Simulation summary

## C6H21GaN3P (Cc)
rVV10 results
mean distance from the Ga site to its 3 nearest neighbours: 1.581 Å